Simulation summary

With r2SCAN+rVV10, we obtain for VHf2Se2S4 (C2/m) a mean distance from Se to its 3 nearest neighbours of 2.622 Å and a mean distance from S to its 3 nearest neighbours of 2.488 Å.
Calculations on a neutral vanadium antisite on the Sr site in SrAlVO₅ (#15) (32 atoms/cell) with DFT (PBEsol) (remark: doubtful: two programs disagree under PBEsol) yield a largest spin moment on one atom of 1.912 μB.
With AM05, we obtain for the (001) surface of Co5Ni2 (C2/m) (16.2 Å film) (remark: doubtful: it includes the strain energy of another functional's geometry) a surface energy of 3.30 J/m2.
With r2SCAN meta-GGA, we obtain for neutral Pd_{Mg} in MgTi₂Pd₄Zn (#166) (32 atoms/cell) a mean outward shift of the defect site's first shell of neighbours of 0.073 Å and a largest shift of a host atom of 0.097 Å.
Calculations on Te_{Br} in BeCu₂Br₄ (#121) (1/20 substitution) with r2SCAN+rVV10 yield a net spin moment of the cell of 1 μB and a largest spin moment on one atom of 0.229 μB.
Calculations on Rh₂Au₃Zn₄(11-20) (#164) (t_film = 8.6 Å) with HSE06 hybrid DFT yield a computed band gap of 0.00 eV.
With DFT (PBEsol), we obtain for neutral Pd_{Cu} in RhPdCuAl (#216) (32 atoms/cell) a density of states within about 0.4 eV of the Fermi level of 0.475 states/eV per atom.
Calculations on HgSn₃SbAs (#11) with r2SCAN meta-GGA yield a shortest distance between two atoms of 2.830 Å.
With DFT-LDA, we obtain for ordered MgSe₀.₇₅S₀.₂₅ (#160) an energy of mixing from MgSe and MgS in the I-43m structure of 1.392 meV/atom.
With MACE-MPA-0 (machine-learned potential), we obtain for Pb_{In} in InGa₂ (#227) (1/8 substitution) a substitution energy of 0.05 eV.
With DFT (PBEsol), we obtain for neutral Va_{O} (next to 1 Mo and 1 V) in TiV₂MoO₁₀ (#75) (28 atoms per supercell, pure elements as reference) (remark: doubtful) a formation energy of 4.23 eV.
With HISS, we obtain for a slab model of the (100) surface of Ba₃Al₂Sn₂ (approximately 11 Å thick) a computed band gap of 0.00 eV.